Calculated properties

When AlCuAu2 [#123] is calculated with r2SCAN-L, the density of states within about 0.2 eV of the Fermi energy is 0.267 states/eV per atom and the average Fermi velocity is 11.10 10⁵ m/s.